- (100)-oriented LiF surface, ligand transfer F* + SiCl4 → Cl* + SiFCl3, which hands Cl to a top Li atom (originally bonded to 5 F), A = 1.18 nm² per surface cell: r2SCAN+rVV10 (remark: the saddle covers only a later part of the step) q_TS(Li) of the reacting atom (Bader) 0.91 e, q_TS(F) of the reacting atom (Bader) -0.90 e, q_TS(Si) of the reacting atom (Bader) 3.08 e, q_TS(Cl) of the reacting atom (Bader) -0.79 e